{"compound": "BaCaMg4Bi4", "space_group": "Cmmm", "method": "HSE06", "remark": "doubtful: the cell and its end members may not have kept one structure", "mixing energy relative to BaMg2Bi2 and CaMg2Bi2 in the I4/mmm structure [meV per atom]": 4.243}
{"compound": "AuCu2Zn", "space_group": "Pmmm", "method": "r²SCAN", "ΔE_f [eV/atom]": -0.09}